Formula  Space group  Case  Theory  Remark  Result
Al2BP3  Cm  neutral Al vacancy (site 2 of 4), 72-atom cell, from the pure elements  r2SCAN  doubtful  defect formation enthalpy ΔH_f 4.2 eV
AlCo4Ga3  No. 123  (110) slab, thickness t = 6.0 Å  PBEsol  -  computed E_g 0.0 eV
Cd7ZnS8  Amm2  Se substituting for S (site 1 of 6), 1 in 16  DD-r2SCANH  -  computed largest energy gap near the Fermi level 2.630 eV; computed energy gap between occupied and unoccupied states 2.630 eV
Al3GaIn2P6  No. 156  neutral phosphorus monovacancy (site 1 of 6), cell size N_atoms = 36  CAM-B3LYP  -  computed energy gap between occupied and unoccupied states 0.000 eV; largest local magnetic moment (spin contribution) 0.184 μB
Fe3Ti2Zr  No. 123  (110) slab, thickness t = 6.3 Å  SevenNet-l3i5 (machine-learned potential)  -  E_surf 1.6 J/m^2
Al2Ni  -  (100) thin film, ~8 Å thick ({100} of the parent tetragonal lattice), outermost Al replaced by In  HLE17  -  work function 4.8 eV
BPt2  No. 194  -  LDA  -  density of electronic states g(E) within roughly 0.4 eV on either side of the Fermi level 0.507 states/eV per atom
Cu5In  No. 189  (10-10) slab, thickness t = 4.0 Å  r2SCAN+D3(BJ)-ATM  -  density of electronic states g(E) within roughly 0.2 eV on either side of the Fermi level 0.354 states/eV per atom
Y2Sc8AlGaN12  Cm  -  r2SCAN  -  average volume per atom 11 Å³ per atom
TiAl3-type InPd3  No. 139  scandium on the palladium site (site 2 of 2), site fraction 1/24  PBEsol  -  density of electronic states g(E) within roughly 0.4 eV on either side of the Fermi level 0.450 states/eV per atom
scheelite-type BaWO4  I41/a  neutral O interstitial, 24-atom cell, from the pure elements  PBEsol  -  defect formation enthalpy ΔH_f 1.0 eV
Cr8N  No. 136  (100) slab, thickness t = 12.4 Å  HSE06  -  density of electronic states g(E) within roughly 0.2 eV on either side of the Fermi level 0.576 states/eV per atom